{"formula": "Hg2PO3F", "sg": "Ibam", "xc": "the Bethe-Salpeter equation for an X-ray absorption spectrum (on r2SCAN's bands)", "remark": "at one of O's 2 sites", "BSE-calculated cross-section σ at the first peak of the oxygen K-edge NEXAFS spectrum [Mb]": 1.08}